Simulation summary

compound & space group & system & theory & remark & result \\
\hline
AgInS2 & Pna21 & (100) surface, 3.5 Å film & r2SCAN+D4 & - & ionisation energy 5.84 eV \\
La$_{18}$Ir$_3$Co$_2$Ni & P$\bar{1}$, triclinic & - & HSE06 & - & mean density of states in a window of roughly ±0.4 eV centred on E$_F$ 0.872 states/eV per atom \\
LaSe2 & P21/c & (001) surface, 4.2 Å film & HISS+SOC & - & computed minimum direct band gap 3.441 eV \\
Ti$_4$CoZn$_3$(110) surface & P4/mmm, tetragonal & 8.5 Å thick layer & PBEsol & - & mean density of states in a window of roughly ±0.2 eV centred on E$_F$ 0.941 states/eV per atom; spin polarisation in the vicinity of the Fermi level 3.54 %; maximum local spin moment 0.855 μ_B \\
Au$_5$Ag$_2$In$_6$Sb$_2$ & P1, triclinic & neutral Sb vacancy defect (VSb) (10-fold site), 30-atom host supercell & HSE06 & - & mean density of states in a window of roughly ±0.4 eV centred on E$_F$ 0.316 states/eV per atom \\
Li2SrSe2 & P-3m1 & (11-20) surface, 8.6 Å film & HSE06 & - & average nearest-neighbor distance 2.616 Å; geometric slab thickness excluding atomic radii 6.380 Å; shortest nearest-neighbor distance 2.486 Å \\
Sr$_2$UNiO$_6$ & Fm$\bar{3}$m, cubic & - & HSE06 & doubtful & bulk modulus 132 GPa \\
Fe$_2$Pt$_5$Ni$_3$ & P4/mmm, tetragonal & - & r²SCAN & - & computed electronic band gap 0.00 eV \\